{"compound": "lithium protactinium iridium oxide Li2PaIrO6", "space_group": "R-3", "method": "HSE06", "calculated direct band gap [eV]": 1.46}
{"compound": "cesium lead tin sulfide Cs2PbSn2S4", "space_group": "C2/m", "method": "HSE06", "calculated direct band gap [eV]": 1.40, "calculated band-gap energy (incl. SOC) [eV]": 1.20, "calculated minimum vertical band gap in the presence of SOC [eV]": 1.31}
{"compound": "CsRb2PbBr5", "space_group": "Immm", "method": "HSE06", "calculated direct band gap [eV]": 3.47, "calculated band-gap energy (incl. SOC) [eV]": 2.77, "calculated minimum vertical band gap in the presence of SOC [eV]": 2.85}
{"compound": "zinc chromium tantalum oxide Zn2CrTa2O8", "space_group": "P-1", "method": "HSE06", "calculated direct band gap [eV]": 2.61, "calculated band-gap energy (incl. SOC) [eV]": 2.57}
{"compound": "magnesium zinc neptunium oxide Mg2ZnNpO6", "space_group": "R3", "method": "HSE06", "calculated direct band gap [eV]": 3.86}
{"compound": "CsCo2AsBr8", "space_group": "R-3", "method": "r2SCAN+U+rVV10", "calculated direct band gap [eV]": 2.43}
{"compound": "lithium cerium bromide Li3CeBr6", "space_group": "C2", "method": "HSE06", "calculated direct band gap [eV]": 4.80}
{"compound": "potassium cerium yttrium telluride K2CeYTe4", "space_group": "P2/m", "method": "HSE06", "calculated direct band gap [eV]": 2.08}
{"compound": "sodium manganese titanium sulfide Na3MnTi2S6", "space_group": "P-1", "method": "r2SCAN", "calculated direct band gap [eV]": 0.51}
{"compound": "lanthanum silver antimonide La3Ag3Sb4", "space_group": "I-43d", "method": "HSE06", "calculated direct band gap [eV]": 0.93, "calculated band-gap energy (incl. SOC) [eV]": 0.67, "calculated minimum vertical band gap in the presence of SOC [eV]": 0.81}
{"compound": "C12H8F2OS", "space_group": "P-1", "method": "r2SCAN+rVV10", "calculated direct band gap [eV]": 3.18}
{"compound": "rubidium magnesium sulfide Rb6MgS4", "space_group": "P63mc", "method": "HSE06", "calculated direct band gap [eV]": 2.94, "calculated band-gap energy (incl. SOC) [eV]": 2.94}
{"compound": "double perovskite IrNd2LiO6", "method": "HSE06", "remark": "4f levels left out", "calculated direct band gap [eV]": 1.55}
{"compound": "C10H8BrNO3", "space_group": "P21", "method": "HSE06", "calculated direct band gap [eV]": 3.87, "calculated band-gap energy (incl. SOC) [eV]": 3.77}
{"compound": "calcium manganese oxide Ca3Mn2O8", "space_group": "R-3m", "method": "HSE06", "calculated direct band gap [eV]": 3.53}
{"compound": "lithium bismuth phosphide Li6BiP", "space_group": "R-3m", "method": "HSE06", "calculated direct band gap [eV]": 1.98, "calculated band-gap energy (incl. SOC) [eV]": 0.44, "calculated minimum vertical band gap in the presence of SOC [eV]": 1.45}